Simulation summary

Task: estimate the LDA result for a neutral potassium-site vacancy (4-fold site) in TcK3C4N4O2 (space group #2) (28-atom simulation cell).
Answer: cell spin magnetic moment 0.999 μB and maximum atom-resolved spin moment 0.338 μB

Q: What does HSE06 give for the (11-20) face of In4Ag2RhBa (space group #166) (6.9 Å slab)?
A: The calculated band gap is 0.00 eV.